DFT results

Crystal; Symmetry; Theory; Remark; E_f [eV per atom]
tetragonal lithium manganese tin selenide Li2MnSnSe4; I-4; GGA-PBEsol; -; -0.69
trigonal platinum palladium telluride PtPdTe4; P-3m1; OFR2; -; -0.39
Sr3Ga2O6; I4/mmm; MS-B86bl; doubtful: it includes the strain energy of another functional's geometry; -2.29
rhombohedral aluminum hafnium nitride Al2HfN2; R-3m; RPA@r2SCAN; -; -1.01
rhombohedral magnesium cadmium zinc telluride MgCdZn2Te4; R3m; r2SCAN+D3(BJ); -; -0.63
Zn2Ge2P3Sb; C2; SCAN; doubtful: it includes the strain energy of another functional's geometry; -0.16
Sc2ZrZn; P4mm; vdW-DF3-opt2; -; -0.16
MgScCu2; Fm-3m; SevenNet-l3i5 (machine-learned potential); -; -0.23
hexagonal Ga2TeSe; P-6m2; r2SCAN+D3(BJ); -; -0.52
rhombohedral rubidium potassium bromide RbKBr2; R-3m; DFT-LDA; -; -1.99
tetragonal intermetallic ZrRhAg2; I4/mmm; GGA-PBEsol; -; -0.37
orthorhombic magnesium zinc oxide MgZn2O3; Immm; RPA@r2SCAN; -; -2.12
orthorhombic K2VCl3F; Immm; GGA-PBEsol; not the ground state; -1.90
BaInAlGe2; P3m1; r2SCAN+SOC; -; -0.43
rhombohedral TlAlPAs; R3m; GGA-PBEsol; -; -0.11
tetragonal LiGaO2 (lithium gallate); I-42d; r2SCAN+D3(BJ); -; -2.24
phi-AgIn2; I4/mcm; TPSS; doubtful: it includes the strain energy of another functional's geometry; -0.03
Li2GeMoN4; I-4; r2SCAN+rVV10; -; -0.59
rhombohedral scandium carbide Sc3C2; R-3m; PET-OMat-S (machine-learned potential); -; -0.49
rhombohedral KLaSTe; R3m; WC; -; -1.74
Pt2Mo-type MoNi2; Immm; GGA-PBEsol; -; -0.11
Cu3TaSeS2Te; Cm; optB88-vdW; -; -0.56
tetragonal silver cadmium lead telluride Ag2CdPbTe4; I-42m; DFT-LDA; -; -0.09
tetragonal HfGeP; P4/nmm; vdW-DF-cx; doubtful: it includes the strain energy of another functional's geometry; -0.79